Simulation summary

At the DFT-r2SCAN level, an O atom (neighbours Ga at 1.82 Å (which has 4 O), Ga at 1.86 Å (4 O), In at 2.18 Å (5 O)) in amorphous In-Ga-Zn-O (In:Ga:Zn = 1:2:1) (undefected host, quenched structure no. 5) (remark: not checked against measurements; a learned potential made the glass) shows an initial-state O 1s core-level binding energy shift relative to the O average in the defect-free film of 0.48 eV. According to DFT-r2SCAN, an O atom (of a hydroxyl; neighbours In at 2.15 Å (which has 6 O), In at 2.16 Å (5 O); H at 1.005 Å; 1.01 Å from the defect) at interstitial H (charge +1; as a hydroxyl; nearest metals Zn at 2.2 Å, In at 2.5 Å, In at 2.7 Å, Zn at 2.8 Å and Zn at 2.9 Å) in amorphous In-Zn-O with In:Zn = 1:2 (remark: not checked against measurements; a learned potential made the glass; without the cell's charged background, about 0.2 eV higher per unit of positive charge; with the core hole its sign may differ) has an initial-state O 1s core-level binding energy shift relative to the O average in the defect-free film of 0.11 eV and an initial-state O 1s core-level binding energy shift relative to the same atom in the defect-free structure of 0.52 eV. According to DFT-r2SCAN, an O atom (bonded to 3 In and 1 Zn; 3.62 Å from the defect) at an O vacancy (charge 0; the missing O was bonded to 1 In and 3 Zn; nearest metals In at 1.9 Å, Zn at 2.0 Å, Zn at 2.3 Å, Zn at 2.4 Å and In at 2.9 Å) in amorphous In-Zn-O with In:Zn = 1:1 (remark: not checked against measurements; a learned potential made the glass; it may ionize in a larger cell; with the core hole its sign may differ) has an initial-state O 1s core-level binding energy shift relative to the O average in the defect-free film of -0.11 eV and an initial-state O 1s core-level binding energy shift relative to the same atom in the defect-free structure of 0.03 eV. At the DFT-r2SCAN level, an O atom (bonded to 1 In and 2 Ga; 1.75 Å from the defect) at interstitial H (charge -1; as a hydroxyl; nearest metals Ga at 2.3 Å, Ga at 2.3 Å, Ga at 2.7 Å, In at 2.8 Å and In at 2.9 Å) in amorphous In-Ga-Zn-O (In:Ga:Zn = 2:3:1) (remark: not checked against measurements; a learned potential made the glass; metals trap two of the electrons, and in HSE06 such forms are almost never as stable as charge +1; without the cell's charged background, about 0.2 eV higher per unit of positive charge; with the core hole its sign may differ) shows an initial-state O 1s core-level binding energy shift relative to the O average in the defect-free film of 0.33 eV and an initial-state O 1s core-level binding energy shift relative to the same atom in the defect-free structure of 0.15 eV.